Within PBEsol, Li2O (space group P42/mnm) (+1.5% uniaxial strain along [100], other dimensions held) is found to have a strain energy of 0.485 meV per atom and a uniaxial stress σ (positive in tension) of 1.159 GPa.

Cu2O (space group Pn-3m) (+3% biaxial strain in the (110) plane, other dimensions held) was studied in PET-OMAD-S+D3(BJ) (machine-learned potential), where its strain energy equals 17.92 meV per atom and its mean in-plane stress σ∥ (positive = tensile) equals 7.128 GPa.

B2PAs (space group P-4m2) (-3.6% uniaxial strain along [100]) was studied in PBEsol, where its strain energy equals 18.79 meV per atom and its uniaxial stress σ (positive in tension) equals -13.74 GPa.

YScAl2N4 (space group R3m, #160) (-2.4% biaxial strain parallel to (10-10)) was studied in r2SCAN, where its strain energy equals 18.59 meV per atom and its mean in-plane stress σ∥ (positive = tensile) equals -11.88 GPa.